| compound | case | method | remark | result |
|---|---|---|---|---|
| the reaction Ru(chd)(CO)3* → Ru(cyclo[CH2CHCHCHCHCH])(CO)3* + H* on Ru(0001) precovered with 7.5 NH per nm² | 1.59 nm² cell, chd: 1,3-cyclohexadiene | optB88-vdW//rev-vdW-DF2 | the same calculation in rev-vdW-DF2 missed its lab check on clean surfaces' barriers; a lower path, on which other bonds change too, may exist | barrier height from the adsorbed reactant to the transition state 1.74 eV; transition-state energy referenced to the vapor-phase reactant -0.95 eV; transition-state destabilisation relative to the clean surface, both energies referenced to the gas (positive = less stable) 1.91 eV |
| the reaction MoO2F2* → MoO2F* + F* on Mo(321) | - | optB88-vdW//rev-vdW-DF2 | the same calculation in rev-vdW-DF2 missed its lab check; it probably has a faster way to split | barrier height from the adsorbed reactant to the transition state 0.34 eV; transition-state energy referenced to the vapor-phase reactant -4.82 eV |
| CH3CH2CHC* → CH3CHCHC* + H* on Rh(211) | - | rev-vdW-DF2 | this method missed its lab check | barrier height from the adsorbed reactant to the transition state 0.16 eV |